hybrid DFT (HSE06) gives ScZrRuIr [F-43m, cubic] (remark: doubtful: it includes the strain energy of another functional's geometry) a formation energy of -1.07 eV per atom.